## hexagonal La2O3 (space group P-3m1), Y on La's site, charge +1, spin 1/2, about C1 symmetry, nucleus: La with 7 O at 2.32 to 2.78 Å, 2.78 Å from the atom with the most spin
hybrid DFT (HSE06) results
remark: the isotropic part lacks core polarization
isotropic hyperfine constant a_iso of ¹³⁹La: -15.7 MHz
axial component T of the ¹³⁹La A-tensor (A∥ = a_iso + 2T): 2.30 MHz